Simulation summary

compound & case & theory & remark & result \\
\hline
gaseous CH3CF=CH2 & name: 2-fluoropropene & PBE0-D3(BJ)//ωB97X-D3(BJ) & - & IE_v 9.74 eV; adiabatic IP 9.32 eV \\
gaseous PtOCl2 & name: dichlorooxoplatinum & CCSD(T)//ωB97X-D3(BJ) & not checked against measurements; a ground state's spin is unsure; lacks the spin-orbit correction & IE_v 10.42 eV \\
gaseous GeMe2(tBu) & name: (tert-butyl)dimethylgermanium & B2GP-PLYP-D3(BJ)//ωB97X-D3(BJ) & not checked against measurements & IE_v 7.02 eV; adiabatic IP 6.10 eV; EA_v 0.59 eV; EA (adiabatic) 1.27 eV; negative-ion vertical detachment energy 1.77 eV \\
gaseous HfCl2 & name: hafnium dichloride & PBE0-D3(BJ)//ωB97X-D3(BJ) & not checked against measurements & IE_v 8.09 eV; adiabatic IP 7.40 eV; EA_v 1.22 eV; EA (adiabatic) 1.28 eV; negative-ion vertical detachment energy 1.41 eV \\